First-principles data

When ilmenite (TiFeO3) ((0001) biaxial strain, ε = +1%) is calculated with GGA-PBE, the strain normal to the (0001) plane is -1.002 %.